Relaxed structures from a DFT study of an As dangling bond (backed by two Ga and one In) near the interface of Al2O3 on In0.5Ga0.5As(110)

They can include metastable forms and reference structures, such as a clean host or a free molecule. Learned potentials proposed many of the starting structures, and made any amorphous part.

A reaction's end (Al60As54Ga30H5In24O90, charge +1), relaxed in r2SCAN:
263
Lattice="11.849 0 0 0 12.4576 0 0.4713 -0.3127 30.4117" pbc="T T T"
As 1.649 4.16 0.109
As 1.609 8.272 0.157
As 7.334 8.275 0.159
As 1.629 0.025 0.292
As 7.798 4.157 0.419
Ga 3.077 6.236 0.459
Ga 9.043 1.911 0.645
Ga 8.871 6.467 0.648
Ga 8.914 10.03 0.72
Ga 2.767 2.14 0.838
Ga 2.721 10.334 0.784
As 7.705 12.292 0.787
H 8.518 12.303 2.066
In 0.207 4.167 2.317
In 0.257 8.259 2.409
In 6.033 8.251 2.442
In 6.092 4.209 2.469
As 10.423 6.237 2.537
In 0.15 12.396 2.469
As 10.473 2.068 2.611
As 4.439 2.161 2.613
As 4.41 6.207 2.557
As 4.383 10.3 2.585
As 10.429 10.278 2.626
In 5.822 -0.018 2.672
As 1.672 4.17 4.546
As 1.708 -0.01 4.603
As 7.587 -0.002 4.643
Ga 8.983 2.072 4.62
As 7.65 4.16 4.58
Ga 3.102 6.207 4.632
Ga 9.019 6.24 4.605
As 1.722 8.271 4.593
As 7.616 8.293 4.558
Ga 8.974 10.367 4.635
Ga 3.038 2.105 4.674
Ga 3.05 10.359 4.667
In 11.938 4.163 6.636
In 11.937 8.313 6.638
In 6.027 0.018 6.745
In 11.95 0.011 6.672
As 4.423 2.092 6.734
As 10.348 2.08 6.691
In 6.041 4.157 6.654
As 4.44 6.225 6.7
As 10.345 6.24 6.694
In 6.039 8.299 6.658
As 4.449 10.384 6.699
As 10.345 10.395 6.687
As 1.68 4.176 8.739
As 7.63 4.169 8.743
Ga 3.037 6.258 8.729
As 1.684 8.336 8.722
Ga 3.059 10.403 8.734
As 1.692 0.02 8.765
As 7.63 0.025 8.814
Ga 3.041 2.105 8.795
Ga 8.991 2.099 8.765
Ga 8.987 6.255 8.768
As 7.62 8.329 8.76
Ga 8.99 10.404 8.752
As 10.369 2.108 10.84
In 5.977 4.186 10.77
In 11.972 4.178 10.846
As 4.406 6.267 10.784
As 10.381 6.26 10.834
In 6.007 8.339 10.834
In 11.974 8.343 10.825
As 4.417 10.436 10.795
As 10.351 10.41 10.816
In 11.961 0.027 10.854
In 6.009 0.053 10.874
As 4.393 2.102 10.892
Ga 8.908 2.16 12.826
As 7.6 4.248 12.828
Ga 8.902 10.445 12.808
As 1.743 4.159 12.93
Ga 3.111 6.241 12.87
Ga 9.023 6.296 12.896
As 1.764 8.348 12.879
As 7.602 8.326 12.921
Ga 3.107 10.432 12.876
As 1.634 0.063 13.008
As 7.577 0.083 12.972
Ga 3.095 2.082 13.021
As 10.233 10.415 14.849
As 10.492 6.381 14.923
In 12.021 8.519 14.936
As 4.585 10.443 14.85
In 11.69 0.093 14.995
In 6.105 4.066 14.964
In 12.025 4.271 15.009
As 4.427 6.162 14.953
In 6.011 8.243 15.019
As 10.091 2.467 15.055
As 4.467 2.044 15.159
In 6.248 0.038 15.271
As 8.307 3.578 16.6
Ga 2.657 6.46 16.672
Ga 3.054 10.386 16.72
As 1.589 -0.017 16.918
Ga 9.121 5.928 16.914
Ga 8.925 10.181 16.919
Ga 2.807 2.082 17.028
As 7.615 7.995 17.137
As 1.466 8.532 17.144
As 1.492 4.288 17.293
As 7.809 -0.116 17.428
Ga 9.681 1.543 17.593
H 6.226 5.895 17.56
H 6.058 5.183 17.708
H 4.009 10.637 17.959
O 3.568 6.575 18.346
O 10.339 9.94 18.284
O 10.946 2.73 18.508
O 9.992 5.451 18.84
O 3.409 1.412 18.899
O 10.478 0.441 19.095
Al 11.386 4.392 19.13
O 5.01 3.982 19.167
Al 10.989 11.275 19.229
Al 2.126 0.097 19.298
Al 3.815 5.214 19.411
O 5.156 8.973 19.549
Al 3.863 7.782 19.592
Al 7.052 8.373 19.6
Al 9.752 9.029 19.718
O 8.061 9.803 19.683
O 0.806 11.13 19.713
O 8.774 7.583 19.848
Al 4.038 2.613 20.017
Al 11.23 1.782 20.056
O 6.282 11.502 20.077
O 2.789 4.021 20.24
Al 9.016 5.948 20.233
O 1.141 1.29 20.324
Al 4.862 10.553 20.331
O 3.204 11.221 20.255
O 5.96 2.222 20.445
Al 6.256 3.936 20.444
O 0.712 5.624 20.416
O 2.298 8.301 20.361
O 7.369 5.294 20.501
O 4.542 6.434 20.522
Al 1.887 10.049 20.54
O 11.296 8.479 20.657
Al 6.326 0.599 20.802
O 10.949 3.548 20.777
O 10.082 10.681 20.764
Al 8.103 11.122 20.777
Al 0.79 7.324 20.907
O 8.064 0.45 21.125
O 6.706 7.882 21.375
Al 1.678 4.546 21.516
Al 5.944 6.262 21.617
O 10.684 1.124 21.724
O 3.569 2.091 21.703
Al 1.886 1.716 21.854
O 5.47 4.45 21.947
O 9.825 5.87 21.872
Al 11.182 9.886 21.985
O 5.232 0.333 22.097
O 4.98 10.11 22.1
O 1.189 9.912 22.158
Al 9.017 1.338 22.26
Al 10.202 4.143 22.276
O 7.765 10.409 22.4
Al 6.458 9.181 22.548
O 1.151 3.138 22.551
O 8.741 3.075 22.623
O 2.639 5.383 22.729
O 0.568 7.008 22.711
O 1.426 0.43 23.005
Al 4.829 1.899 23.035
Al 10.626 7.083 23.014
Al 11.477 0.353 23.105
O 5.196 6.551 23.178
O 10.419 8.812 23.177
O 11.03 11.173 23.306
Al 4.755 11.522 23.256
Al 4.34 4.975 23.375
O 8.943 0.364 23.735
O 11.132 4.328 23.749
Al 1.965 9.606 23.729
O 2.888 8.121 23.829
O 6.455 1.889 23.904
Al 1.966 6.56 23.927
Al 7.957 11.31 23.961
Al 7.584 3.235 24.131
O 4.28 3.356 24.07
O 4.093 0.663 24.189
O 6.137 8.683 24.186
O 3.221 10.818 24.159
O 6.26 11.611 24.198
Al 0.469 2.938 24.342
O 11.182 1.498 24.403
Al 4.526 7.605 24.416
Al 2.351 0.515 24.533
O 10.124 6.656 24.637
Al 10.711 9.968 24.607
O 6.909 4.697 24.655
O 3.607 5.973 24.926
O 0.691 9.616 24.918
O 2.07 2.189 24.989
O 8.857 10.189 24.962
Al 5.988 0.574 25.311
Al 9.492 1.214 25.259
Al 11.235 5.284 25.291
O 8.816 2.861 25.362
O 0.907 6.349 25.399
Al 3.7 2.749 25.616
O 12.095 3.792 25.895
Al 6.555 8.471 25.908
O 7.721 0.402 25.98
Al 3.337 10.978 26
O 2.053 -0.261 26.071
O 7.523 6.97 26.072
O 4.819 8.142 26.136
Al 9.273 6.99 26.171
Al 6.849 5.271 26.286
O 4.948 11.441 26.319
O 5.029 1.761 26.36
O 10.771 10.289 26.372
Al 3.781 5.568 26.666
O 2.992 3.947 26.768
O 10.192 5.603 26.78
O 2.521 9.663 26.838
Al 0.653 9.912 26.778
Al 8.983 10.059 26.797
O 10.08 1.37 26.905
O 7.135 9.781 26.936
O 5.377 5.393 27.09
Al 1.18 6.786 27.147
Al 8.985 3.012 27.168
Al 1.324 3.633 27.305
O 9.452 8.333 27.294
O 2.898 6.923 27.443
O 7.735 4.275 27.479
Al 3.737 8.523 27.537
O 12.144 8.242 27.585
Al 7.928 0.303 27.75
Al 5.766 10.699 27.713
O 0.949 1.928 27.843
Al 1.762 0.269 27.868
O 0.734 5.249 27.964
O 0.495 11.409 27.979
O 9.078 11.424 27.993
Al 4.972 1.178 28.109
O 3.41 0.503 28.246
O 6.289 -0.158 28.322
Al 11.089 1.814 28.261
O 8.025 1.961 28.281
O 10.405 3.465 28.332
Al 10.85 5.172 28.372
O 4.733 9.555 28.494
Al 10.667 8.222 28.633
Al 10.723 11.446 28.804
Al 6.938 3.302 28.852
O 5.418 2.548 29.05
O 10.502 6.576 29.365
O 10.693 0.671 29.521
O 10.58 9.778 29.504
H 4.628 5.935 29.731

A reaction's end (Al60As54Ga30H5In24O90, charge +1), relaxed in HSE06:
263
Lattice="11.849 0 0 0 12.4576 0 0.4713 -0.3127 30.4117" pbc="T T T"
As 1.639 4.127 0.151
As 1.623 8.225 0.19
As 7.354 8.273 0.18
As 1.624 12.432 0.315
As 7.822 4.156 0.438
Ga 3.09 6.184 0.489
Ga 9.075 1.925 0.65
Ga 8.899 6.476 0.669
Ga 8.937 10.044 0.722
Ga 2.724 10.292 0.837
As 7.745 12.294 0.82
Ga 2.743 2.092 0.881
H 8.562 12.305 2.099
In 0.215 4.116 2.359
In 0.273 8.207 2.437
In 6.115 4.146 2.494
In 6.057 8.194 2.465
In 0.16 12.344 2.496
As 10.487 2.018 2.64
As 4.459 2.098 2.624
As 4.441 6.144 2.579
As 10.44 6.189 2.563
As 4.407 10.238 2.621
As 10.448 10.226 2.639
In 5.839 12.378 2.683
As 1.685 4.078 4.575
As 7.657 4.063 4.617
Ga 9.028 6.146 4.631
As 1.739 8.178 4.614
As 7.623 8.2 4.586
Ga 8.987 10.272 4.648
As 1.721 12.358 4.624
Ga 3.058 2.013 4.69
Ga 8.996 1.976 4.655
Ga 3.123 6.111 4.653
Ga 3.067 10.268 4.704
As 7.595 12.358 4.658
As 10.366 1.95 6.731
In 0.103 4.033 6.662
In 6.059 4.029 6.704
As 4.459 6.093 6.727
As 10.365 6.109 6.716
In 0.106 8.182 6.652
In 6.046 8.173 6.684
As 4.46 10.258 6.744
As 10.368 10.266 6.698
In 0.117 12.341 6.69
As 4.439 1.968 6.752
In 6.034 12.349 6.756
As 1.693 8.164 8.739
Ga 3.045 1.95 8.806
Ga 9.01 1.934 8.819
As 1.671 4.015 8.775
As 7.643 4.002 8.8
Ga 3.055 6.083 8.759
Ga 9.001 6.087 8.79
As 7.641 8.164 8.771
Ga 3.063 10.238 8.785
Ga 9.002 10.246 8.756
As 1.696 12.318 8.786
As 7.639 12.323 8.818
As 4.46 6.052 10.796
In 6.037 8.132 10.837
In 11.951 8.145 10.811
As 4.459 10.213 10.836
As 10.354 10.228 10.823
As 4.412 1.92 10.886
As 10.354 1.911 10.93
In 6.032 3.968 10.862
In 11.953 3.986 10.88
As 10.357 6.062 10.879
In 6.009 12.319 10.859
In 11.965 12.299 10.872
Ga 3.126 6.039 12.848
As 1.746 8.106 12.85
Ga 8.896 10.235 12.815
As 1.735 3.984 12.947
Ga 8.948 6.026 12.925
As 7.598 8.113 12.944
Ga 3.125 10.179 12.905
As 1.757 12.253 12.936
Ga 3.085 1.906 12.985
Ga 8.958 1.898 13.002
As 7.573 3.965 12.996
As 7.543 12.309 12.977
In 11.855 8.089 14.778
As 10.315 10.161 14.782
In 11.914 12.21 14.911
As 10.49 1.9 15.025
As 4.399 6.039 14.969
As 10.341 5.98 14.968
As 4.457 10.151 15.018
As 4.421 1.92 15.139
In 6.028 3.961 15.127
In 12.047 3.993 15.054
In 6.038 8.072 15.053
In 6.023 12.282 15.135
Ga 2.604 6.33 16.648
Ga 2.742 9.931 16.775
Ga 9.025 10.04 16.844
As 7.97 -0.156 16.968
Ga 2.818 1.974 17.036
As 7.934 3.721 17.04
As 1.686 12.226 16.982
Ga 9.033 5.935 17.068
As 1.081 8.167 17.066
As 7.591 7.976 17.209
As 1.512 4.176 17.322
Ga 9.73 1.821 17.378
O 3.581 6.69 18.25
H 3.493 9.509 18.213
H 7.143 12.174 18.217
H 7.158 3.801 18.338
O 10.365 10.045 18.28
O 10.882 2.902 18.504
O 3.414 1.504 18.922
O 9.973 5.581 18.882
O 10.453 0.576 18.976
O 4.993 4.146 19.137
Al 11.38 4.526 19.171
Al 11.006 11.424 19.177
Al 2.131 0.185 19.328
Al 3.837 5.411 19.406
Al 3.869 8.04 19.372
Al 7.072 8.534 19.646
O 5.272 9.15 19.578
Al 9.771 9.186 19.734
O 8.077 9.977 19.669
O 0.791 11.251 19.781
O 8.795 7.751 19.892
Al 11.19 1.894 19.993
Al 4.021 2.782 19.992
O 6.288 11.692 20.052
O 2.801 4.201 20.224
O 3.237 11.303 20.201
O 1.12 1.417 20.285
Al 8.998 6.11 20.27
O 2.282 8.412 20.288
O 5.951 2.382 20.445
Al 6.245 4.106 20.401
O 0.683 5.742 20.394
O 4.557 6.691 20.42
Al 4.912 10.691 20.378
O 7.351 5.471 20.52
Al 1.907 10.143 20.523
O 11.31 8.622 20.658
Al 6.324 0.764 20.829
O 10.94 3.658 20.78
O 10.095 10.828 20.752
Al 8.142 11.261 20.806
Al 0.798 7.453 20.868
O 8.065 0.598 21.114
O 6.742 8.033 21.413
Al 1.676 4.689 21.496
Al 5.9 6.444 21.567
O 10.677 1.229 21.674
O 3.553 2.23 21.672
Al 1.869 1.858 21.813
O 5.409 4.63 21.876
O 9.831 6.001 21.881
Al 11.219 10.02 21.967
O 5.208 0.464 22.089
O 5.006 10.257 22.126
Al 9.031 1.477 22.246
O 1.226 10.02 22.15
Al 10.207 4.274 22.269
O 7.774 10.563 22.417
O 1.152 3.277 22.522
O 8.75 3.203 22.623
Al 6.481 9.322 22.578
O 2.631 5.518 22.711
O 0.581 7.131 22.683
O 1.428 0.571 22.969
Al 4.809 2.033 23.011
Al 10.648 7.219 23.006
Al 11.482 0.483 23.06
O 5.177 6.691 23.146
O 10.447 8.948 23.166
Al 4.331 5.112 23.334
O 11.061 11.303 23.291
Al 4.752 11.663 23.267
O 8.96 0.5 23.715
O 11.143 4.455 23.733
Al 1.975 9.73 23.726
O 2.893 8.249 23.84
O 6.447 2.019 23.879
Al 1.971 6.69 23.913
O 4.283 3.49 24.036
Al 7.962 11.465 23.99
Al 7.59 3.35 24.124
O 3.214 10.96 24.147
O 4.087 0.8 24.173
O 6.148 8.795 24.198
O 6.258 11.751 24.19
Al 0.478 3.067 24.306
O 11.188 1.633 24.354
Al 4.53 7.72 24.406
Al 2.346 0.637 24.504
O 10.144 6.784 24.627
Al 10.728 10.098 24.593
O 6.917 4.804 24.657
O 3.611 6.09 24.903
O 0.703 9.748 24.911
O 2.072 2.312 24.957
O 8.879 10.332 24.954
Al 9.523 1.347 25.228
Al 5.992 0.714 25.289
Al 11.25 5.404 25.272
O 8.819 2.973 25.354
O 0.919 6.463 25.387
Al 3.704 2.866 25.578
O 7.725 0.505 25.942
O 12.103 3.905 25.864
Al 6.561 8.555 25.913
O 2.054 -0.132 26.049
Al 3.328 11.102 25.99
O 7.535 7.061 26.07
O 4.826 8.232 26.125
Al 9.283 7.089 26.157
O 5.016 1.869 26.339
Al 6.856 5.364 26.29
O 4.941 11.543 26.301
O 10.78 10.37 26.366
Al 3.788 5.68 26.64
O 2.998 4.056 26.737
O 10.206 5.704 26.757
O 2.526 9.778 26.824
Al 0.657 10.006 26.77
Al 8.996 10.151 26.782
O 10.098 1.473 26.873
O 7.145 9.876 26.917
O 5.377 5.501 27.072
Al 1.19 6.879 27.143
Al 8.989 3.108 27.157
Al 1.331 3.727 27.264
O 9.457 8.425 27.282
O 2.905 7.03 27.427
O 7.733 4.36 27.485
Al 3.742 8.63 27.51
O 12.156 8.335 27.58
Al 7.93 0.391 27.712
Al 5.767 10.794 27.682
Al 1.762 0.374 27.836
O 0.949 2.029 27.82
O 0.751 5.332 27.948
O 0.498 11.514 27.958
O 9.084 11.521 27.969
Al 4.963 1.265 28.085
Al 11.09 1.909 28.242
O 6.293 -0.066 28.286
O 3.401 0.594 28.251
O 8.046 2.038 28.255
O 10.409 3.561 28.308
Al 10.865 5.263 28.345
O 4.747 9.644 28.465
Al 10.672 8.3 28.619
Al 10.726 11.529 28.788
Al 6.959 3.362 28.853
O 5.438 2.621 29.021
O 10.515 6.652 29.345
O 10.696 0.759 29.498
O 10.58 9.858 29.485
H 4.633 5.88 29.748

A reaction's end (Al60As54Ga30H5In24O90, charge +1), relaxed in HSE06:
263
Lattice="11.849 0 0 0 12.4576 0 0.4713 -0.3127 30.4117" pbc="T T T"
As 1.614 4.142 0.164
As 1.588 8.237 0.213
As 7.341 8.284 0.181
As 1.599 12.444 0.325
As 7.8 4.167 0.437
Ga 3.062 6.201 0.507
Ga 9.059 1.934 0.64
Ga 8.886 6.483 0.662
Ga 8.93 10.053 0.711
As 7.727 12.304 0.804
Ga 2.712 2.104 0.894
Ga 2.684 10.304 0.867
H 8.538 12.313 2.086
In 0.184 4.138 2.37
In 6.09 4.17 2.5
In 0.242 8.222 2.461
In 6.034 8.214 2.466
In 0.13 12.367 2.505
As 10.456 2.039 2.646
As 4.43 2.121 2.634
As 4.412 6.168 2.599
As 10.406 6.207 2.579
As 10.421 10.247 2.647
As 4.378 10.256 2.639
In 5.811 12.4 2.662
As 1.65 4.111 4.59
As 7.614 4.095 4.642
Ga 8.986 6.177 4.646
As 1.701 8.206 4.646
As 7.584 8.232 4.602
As 1.685 12.39 4.64
As 7.56 12.39 4.642
Ga 3.024 2.047 4.699
Ga 8.958 2.009 4.66
Ga 3.092 6.143 4.676
Ga 3.029 10.297 4.721
Ga 8.951 10.303 4.651
In 5.989 -0.069 6.726
As 10.313 1.997 6.749
In 6.022 4.071 6.741
In 11.905 4.079 6.67
As 10.311 6.149 6.743
In 6.01 8.214 6.705
In 11.909 8.217 6.683
As 10.327 10.306 6.708
In 11.919 12.387 6.702
As 4.399 2.011 6.765
As 4.42 6.136 6.759
As 4.417 10.294 6.765
As 1.653 -0.086 8.796
As 7.589 -0.089 8.786
Ga 2.987 2.016 8.808
Ga 8.949 1.991 8.838
As 1.62 4.079 8.785
Ga 3.015 6.141 8.793
Ga 8.951 6.13 8.828
As 1.634 8.207 8.783
As 7.593 8.211 8.806
Ga 3.007 10.278 8.802
Ga 8.956 10.293 8.764
As 7.572 4.06 8.872
In 5.891 -0.073 10.763
As 10.331 10.28 10.824
In 11.927 -0.092 10.883
As 4.348 2.009 10.888
As 10.311 1.973 10.94
In 11.92 4.038 10.9
As 4.371 6.149 10.871
As 10.302 6.102 10.925
In 5.996 8.198 10.885
In 11.903 8.177 10.868
As 4.375 10.252 10.866
In 5.961 4.061 10.962
As 7.469 -0.031 12.82
Ga 8.817 10.371 12.753
As 1.739 -0.128 12.937
Ga 3.037 6.108 12.943
Ga 3.017 10.196 12.932
Ga 3.106 1.963 13.035
Ga 8.903 2.005 12.998
As 1.704 4.026 12.97
Ga 8.889 6.085 12.975
As 1.54 8.188 13.023
As 7.575 8.203 12.991
As 7.496 4.042 13.118
In 11.903 -0.044 14.895
As 10.011 10.599 14.881
As 10.43 2.067 15.04
As 4.401 5.973 15.015
In 11.58 8.295 15.019
As 4.387 10.118 15.007
In 6.045 12.151 14.995
In 12.029 4.135 15.073
As 10.23 6.056 15.063
In 5.976 8.044 15.074
As 4.488 1.873 15.173
In 6.129 3.894 15.411
As 8.409 11.921 16.355
Ga 2.59 6.377 16.64
Ga 2.716 10 16.806
Ga 2.841 1.993 17.046
As 1.633 12.268 16.987
As 1.071 8.231 17.148
Ga 8.981 5.689 17.186
As 1.534 4.221 17.309
As 7.453 7.699 17.302
Ga 9.75 2.062 17.416
Ga 8.661 9.819 17.352
As 7.74 3.617 17.645
H 6.243 1.256 17.812
H 6.136 0.534 17.974
H 3.508 9.583 18.202
O 3.529 6.72 18.264
O 10.375 9.979 18.295
O 11.019 2.938 18.527
O 3.402 1.526 18.916
O 10.035 5.598 18.93
O 10.419 0.604 18.969
O 4.947 4.146 19.024
Al 10.996 11.438 19.12
Al 11.457 4.563 19.226
Al 2.137 0.207 19.326
Al 3.826 5.409 19.389
Al 3.893 8.033 19.396
O 8.088 9.964 19.515
O 5.281 9.157 19.565
Al 7.073 8.481 19.665
Al 9.866 9.152 19.792
O 0.772 11.247 19.77
Al 11.213 1.892 20.003
Al 4.058 2.797 19.993
O 8.837 7.777 19.972
O 6.323 11.674 19.986
Al 6.371 4.072 20.097
O 2.808 4.19 20.225
O 3.242 11.322 20.181
O 1.129 1.405 20.298
Al 9.03 6.117 20.3
O 2.323 8.425 20.306
O 5.919 2.369 20.362
O 0.717 5.741 20.404
O 4.58 6.677 20.395
Al 4.922 10.705 20.352
O 7.372 5.507 20.502
Al 1.914 10.155 20.507
Al 6.341 0.766 20.749
O 11.38 8.617 20.676
O 10.08 10.791 20.734
Al 8.127 11.244 20.721
O 10.981 3.655 20.804
Al 0.86 7.449 20.895
O 8.078 0.582 21.07
O 6.733 8.008 21.394
Al 1.696 4.666 21.505
Al 5.944 6.358 21.513
O 10.689 1.212 21.668
O 3.572 2.205 21.66
O 5.434 4.566 21.735
Al 1.893 1.846 21.817
O 9.863 5.99 21.903
O 5.262 0.448 22.042
Al 11.255 10.03 21.965
O 1.258 10.032 22.145
O 5.016 10.256 22.095
Al 9.035 1.455 22.22
Al 10.228 4.258 22.285
O 7.779 10.524 22.336
O 1.177 3.262 22.534
Al 6.473 9.297 22.545
O 8.779 3.181 22.615
O 2.666 5.503 22.691
O 0.624 7.117 22.695
O 1.443 0.558 22.967
Al 4.854 2.018 22.968
Al 10.691 7.208 23.015
Al 11.497 0.481 23.058
O 5.229 6.624 23.108
O 10.483 8.94 23.149
Al 4.38 5.055 23.227
Al 4.785 11.662 23.239
O 11.078 11.298 23.278
O 8.972 0.476 23.691
O 11.169 4.443 23.744
Al 2.016 9.711 23.712
O 2.938 8.229 23.811
O 6.48 1.999 23.86
Al 2.024 6.664 23.919
Al 7.995 11.422 23.912
O 4.322 3.471 23.999
O 4.121 0.78 24.126
Al 7.617 3.336 24.105
O 3.248 10.947 24.132
O 6.17 8.761 24.163
O 6.3 11.731 24.158
Al 0.498 3.048 24.313
O 11.2 1.62 24.356
Al 4.572 7.663 24.368
Al 2.384 0.622 24.486
O 6.948 4.789 24.639
O 10.187 6.785 24.635
Al 10.759 10.085 24.576
O 2.106 2.297 24.945
O 3.637 6.074 24.882
O 0.735 9.735 24.893
O 8.905 10.318 24.919
Al 9.517 1.323 25.223
Al 6.032 0.701 25.262
O 8.839 2.961 25.343
Al 11.285 5.395 25.278
O 0.957 6.448 25.39
Al 3.736 2.867 25.549
O 7.754 0.517 25.939
O 12.132 3.891 25.869
Al 6.587 8.538 25.882
O 2.088 -0.144 26.032
Al 3.361 11.089 25.97
O 7.566 7.049 26.053
O 4.857 8.201 26.091
Al 9.313 7.08 26.158
O 5.031 1.848 26.309
Al 6.882 5.351 26.269
O 10.805 10.357 26.344
O 4.975 11.536 26.273
Al 3.817 5.672 26.616
O 3.027 4.048 26.721
O 10.234 5.695 26.759
O 2.556 9.763 26.802
Al 0.684 9.994 26.752
Al 9.019 10.144 26.755
O 10.117 1.468 26.866
O 7.173 9.864 26.881
Al 9.014 3.098 27.147
O 5.405 5.485 27.056
Al 1.22 6.871 27.142
Al 1.363 3.719 27.264
O 9.481 8.421 27.278
O 2.937 7.019 27.422
O 7.758 4.351 27.47
Al 3.78 8.614 27.472
O 12.181 8.328 27.575
Al 7.957 0.389 27.706
Al 5.8 10.783 27.653
Al 1.785 0.363 27.812
O 0.974 2.019 27.816
O 0.52 11.503 27.942
O 9.108 11.511 27.949
O 0.777 5.325 27.95
Al 4.98 1.248 28.059
O 3.422 0.568 28.247
Al 11.112 1.901 28.236
O 6.318 -0.077 28.267
O 8.072 2.034 28.259
O 10.431 3.553 28.31
Al 10.89 5.255 28.348
O 4.783 9.628 28.427
Al 10.695 8.297 28.616
Al 6.97 3.358 28.831
Al 10.746 11.523 28.777
O 5.451 2.612 28.987
O 10.523 6.648 29.345
O 10.706 0.751 29.491
O 10.591 9.855 29.485
H 4.609 5.899 29.77
